We ran r2SCAN+rVV10 on a shorted capacitor of polar (Pca21) Hf0.5Zr0.5O2 (001) on Ti-ended TiN(111) and under Nb-ended NbN(111) (8 cation planes thick, ordered alloy, rock-salt TiN and rock-salt NbN strained to fit the film, abrupt single-domain model, polarization counted from cubic fluorite, polarized away from the top interface, at the interface that the polarization points away from) (remark: not checked against measurements; an electrode reconstructed; the film became distorted at an interface) and found that its areal density of contacts from the film's O to the electrode's Nb is 22.7 per nm², its shortest length of contacts from the film's O to the electrode's Nb is 2.14 Å, its mean length of contacts from the film's O to the electrode's Nb is 2.19 Å, its areal density of contacts from the film's Zr to the electrode's Nb is 12.6 per nm², its shortest length of contacts from the film's Zr to the electrode's Nb is 2.90 Å and its mean length of contacts from the film's Zr to the electrode's Nb is 3.45 Å.